Crystal  Case  Theory  Remark  C_Q (e²qQ/h) of ¹⁷O [MHz]
amorphous InGaZnO₄ with a low mass density of 4.75 g cm⁻³  O atom (bonded to 1 In and 2 Ga; 2.99 Å from the defect) at an O vacancy (charge 0; the missing O was bonded to 1 In and 2 Ga; nearest metals In at 1.6 Å, Ga at 1.6 Å, Ga at 2.5 Å, Ga at 3.3 Å and Ga at 3.6 Å)  LAK on r2SCAN geometries  such values missed their lab check; a learned potential made the glass; includes a lasting rearrangement of the glass; the sign means little, as η is near 1  4.83
amorphous multicomponent oxide with In, Ga and Zn cations in a mole ratio of 4:1:1  O atom (bonded to 2 In and 1 Ga at 1.84 to 2.17 Å), defect-free, quenched sample 2  HSE06 on r2SCAN geometries  such values missed their lab check; a learned potential made the glass  -4.13